LiF(100) on top of LaCuOS(102), fit 2 by r2SCAN+rVV10 → work of separation W_sep 0.534 J/m^2, shortest nearest-neighbour distance across the interface 1.95 Å, interface dipole -0.323 eV
MgSiAs₂(101) on top of AlSb(100) by r2SCAN+rVV10 → work of separation W_sep 1.20 J/m^2, shortest nearest-neighbour distance across the interface 2.45 Å, interface dipole -0.417 eV